Simulation summary

NbMoN2 (No. 25), substitutional C on the N site (C_N) (next to 2 Mo and 4 Nb), 12.5% C-doped | r²SCAN | density of states within about 0.4 eV of the Fermi level 0.317 states/eV per atom
CoNi3Si8 (Cmmm), Ag substituting for Ni (site 1 of 2), 1 in 6 | optB88-vdW | density of states within about 0.4 eV of the Fermi level 0.294 states/eV per atom